DFT results

At the HSE06 level, germanium at the gallium position (9-fold site) in MnGa5 (I4/mcm) (1 in 20) shows a density of states within about 0.4 eV of the Fermi energy of 0.351 states/eV per atom, a spin polarization near the Fermi level of -37.23 % and a max. atomic spin moment ms of 3.409 μB. At the HSE12s level, Hf substituting for Co in C15 NbCo2 (Fd-3m) (1 in 16) shows a density of states within about 0.4 eV of the Fermi energy of 0.726 states/eV per atom.